Computed values

Compound  Symmetry  Case  Functional  Result
BiInLi$_{2}$S$_{4}$  P2/c  -  DFT (r2SCAN)  formation energy from the elements -0.94 eV per atom
Hf2Si3  I-4m2  (112) surface  r²SCAN+rVV10  workfunction 4.32 eV
As$_{2}$Rb$_{2}$Ti  Ibam  gap: own, wavelength: 589, thickness: 500  r²SCAN with independent particles and r²SCAN+rVV10's gap, where absorption reaches 1 per μm  absorption onset (α = 1 μm⁻¹) 0.63 eV
TaW  P4/nmm  (103) surface  DFT (r2SCAN)  workfunction 4.40 eV
FeOOs$_{2}$Ti$_{5}$  P4/mmm  -  DFT (r2SCAN)  formation energy from the elements -1.05 eV per atom
AgAuSiSe3  Cc  -  r²SCAN+rVV10  bulk modulus K 42 GPa
Lu$_{7}$Mn$_{9}$Te$_{32}$  P4mm  -  r²SCAN+rVV10  formation energy from the elements -0.73 eV per atom
Ag$_{2}$O$_{3}$Pd  P6$_{3}$cm  -  DFT (r2SCAN)  r2SCAN-BTE κ$_{l}$ ∥ a at room temperature 3.00 W/(m K); r2SCAN lattice thermal conductivity κ$_{L}$ in the b direction at room temperature from the phonon Boltzmann equation 3.00 W/(m K); c-axis phonon thermal conductivity κ$_{ph}$ at room temperature (Boltzmann transport equation, r²SCAN meta-GGA) 3.37 W/(m K); Λ at κ$_{cum}$/κ$_{L}$ = 0.5 (r2SCAN phonon BTE, 300 K) 8.3 nm; κ$_{L}$ (avg., isotopically pure, 300 K, r2SCAN-BTE) 3.23 W/(m K); four-phonon scattering fraction for heat-carrying modes at room temperature from the Boltzmann transport equation with r2SCAN 12.9 %
Ba$_{2}$H$_{6}$ORuSr  P4/mbm  -  r²SCANh  calculated direct band gap 3.65 eV; D$_{calc}$ 5.26 g/cm3; formation energy with respect to competing phases 91 meV/atom
Sn(SO$_{4}$)$_{2}$ (tin(IV) sulfate)  P$\bar{3}$  -  r²SCAN+rVV10  calculated bandgap energy 4.20 eV
Ca$_{2}$S$_{3}$Sb$_{2}$Te$_{2}$  P$\bar{3}$m1  -  r²SCAN+rVV10  calculated direct band gap 1.18 eV
Gd2Be3W2O12  I41/acd  -  DFT (r2SCAN)  D$_{calc}$ 7.16 g/cm3; formation energy with respect to competing phases 106 meV/atom; energy of cohesion 6.53 eV per atom